Compound  Space group  Theory  Computed band gap [eV]
Cs2Ba2V3F12  P-3  r2SCAN+U  3.4